As9SeS5 (Cm)
functional: vdW-DF-C09
remark: doubtful: it includes the strain energy of another functional's geometry
excess enthalpy over a mechanical mixture of R-3m As3Se2 and R-3m As3S2: 4.180 meV atom⁻¹